PBEsol predicts that Ba2ZrTiO6 (P4/mmm) (+1.5% uniaxial strain along [110]) has a unit cell dimension a of 4.122 Å, a c-axis lattice parameter of 8.104 Å, a mass per unit volume of 6.147 g cm⁻³, an average distance from each atom to its closest neighbor of 2.176 Å, a minimum first-shell coordination distance d_min of Ba of 2.831 Å and a longest Ba–X distance (X = first-shell neighbor) of 2.951 Å.